compound  symmetry  case  theory  remark  computed Eg [eV]  observed
F4N2Ta  P-1  uniaxial strain ∥ [001]: -3%  HSE12s  -  0.00  -
SrCu3O4  Cmmm  -  r2SCAN  doubtful  0.47  -
Ba2H2Se  P-3m1  -  DD-r2SCANH  -  3.73  -
AsGa3NP  P3m1  under 10 GPa pressure  vdW-DF-cx  -  0.00  -
Cd5MgS6  Cm  biaxially strained by -3.6% in the (010) plane  PBEsol  -  1.25  -
B2Al4P5As  P3m1  +0.75% biaxial strain in the (0001) plane  HSE06  -  1.39  -
scandium oxyfluoride  Pnma  -  PBEsol  -  4.96  -
Zr3InN  Pm-3m  -  r2SCAN  -  0.00  -
C2VW  Pmm2  -  PBEsol+DMFT  -  0.00  -
scheelite-type barium tungstate  I41/a  biaxially strained by +2% in the (001) plane  DD-r2SCANH  -  7.92  -
Ba2OS3Ti  Immm  -  PBEsol+U  -  1.23  -
TiRhAl2  P4mm  -  HSE06  -  0.00  -
Na2ScSe4Y  P2/m  -  HSE06  -  2.41  -
germanium disulfide  I-42d  uniaxial strain ∥ [110]: +2.4%  vdW-DF-cx  -  2.62  unstrained GeS2 (amorphous): optical gap 3.15 eV
Al2GaN2P  Cm  -  B3LYP  -  1.66  -
BrC3N  P21/m  -  HSE06+D3  -  4.88  -